Computed values

LaAgPb, (11-20) slab, t ≈ 7 Å, outermost Ag atoms replaced with Mg
functional: DFT-HSE06
theoretical energy gap: 0.0 eV